B3LYP-D4/C-PCM predicts that Si-Si bond cleavage by aqueous HF in the Si(GeH3)(SiH3)(OH)-SiH3 cluster model of SiGe (explicit solvation by 3 further H2O, 1 mol dm⁻³ etchant, by an associative mechanism) (remark: this method missed its lab check) has an increase in Gibbs energy at 25 °C across the pair of points setting the barrier in ωB97M-V of 106.5 kJ mol⁻¹. ωB97M-V//r²SCAN+rVV10 gives the reaction tBuCOOH → O2CtBu* + H* (by O-H scission, opening one of the surface's Si-O bonds; tBuCOOH = pivalic acid) on SiOCH model surface of methylated a-SiO2 (2.8 Si-CH3/nm², 1.4 OH/nm²) (slab cell with a surface area of 1.45 nm²) (remark: not checked against measurements; one patch of a glass that a learned potential made; the slab may have a lower form) an energy of the adsorbed products relative to the separated reactants of -0.76 eV. a collision-limit estimate on CCSD(T)//PBE0-D3(BJ) gives the gas-phase reaction Ga(SiCl3)Cl2 → GaCl2 + SiCl3 (remark: not checked against measurements) a maximum possible log10 k∞ at 200 °C, k∞ in s⁻¹ of -12.6, a maximum possible log10 k∞ at 300 °C, k∞ in s⁻¹ of -7.1 and a maximum possible log10 k∞ at 400 °C, k∞ in s⁻¹ of -3.2. scalar-relativistic PBE0 predicts that a pair of neutral Mn and Ga atoms in vacuum (lowest-energy electronic solution found, vs. two non-interacting atoms) (remark: not checked against measurements) has an interatomic potential energy U(r) at r = 0.6 Å of 662.7 eV, an interatomic potential energy U(r) at r = 0.7 Å of 389.6 eV, an interatomic potential energy U(r) at r = 0.8 Å of 241.4 eV, an interatomic potential energy U(r) at r = 0.9 Å of 151.3 eV, an interatomic potential energy U(r) at r = 1 Å of 95.32 eV and an interatomic potential energy U(r) at r = 1.1 Å of 61.21 eV. ωB97M-V/SMD//B3LYP-D4 predicts that the aqueous oxidation of the Ge-Si bond of Ge(OSiH3)2(SiH3)-SiH3 (a cluster model of SiGe under its native oxide) by peracetic acid (3 further explicit waters, etchant at 1 mol/L, multistep oxidation) (remark: this method missed its lab check; ωB97M-V's barriers for Ge and SiGe are far above those from measured etch rates) has a ΔE‡_elec(gas) contribution to ΔG‡ (25 °C) of 4.2 kJ mol⁻¹, an implicit solvation contribution to the free energy barrier at 25 °C of 8.1 kJ mol⁻¹, a ZPE contribution to ΔG‡ at 25 °C of 8.1 kJ mol⁻¹, a thermal enthalpy contribution to ΔG‡ at 25 °C of -4.6 kJ mol⁻¹ and an entropy term (-TΔS) of the free energy barrier at 25 °C of 66.2 kJ mol⁻¹. DFT-LDA gives Ca/Si co-substituted wurtzite AlN with cation-site fractions of 8.33% Ca and 8.33% Si (stress-free, single Al40Ca4Si4N48 special quasirandom structure, collective polarization reversal through the hexagonal-BN-like intermediate) (remark: the same calculation in r2SCAN+rVV10 missed its lab check; real films switch at far lower fields) an intrinsic coercive field from the maximum slope of the switching path, forward of 28.7 MV/cm and a homogeneous-switching coercive field from the path's steepest slope, backward of 29.0 MV/cm. LAK predicts that the H_i defect in a W(001)–orthorhombic Hf0.5Zr0.5O2–W(001) heterostructure (3.0 Å deep in the electrode from interface 1, areal density 7.5×10¹³ cm⁻²) (remark: one site in one model; not checked against measurements) has a ΔEf at the gate-electrode Fermi level, H2 molecules as reference of 0.72 eV. B2GP-PLYP-D3(BJ)//ωB97X-D3(BJ) gives the gas-phase dissociative ionization e⁻ + ZrCl3(OEt) → ZrCl3 + OEt⁺ (rearranged) + 2 e⁻ (remark: not checked against measurements) a thermochemical threshold Eth(0 K) of 11.42 eV.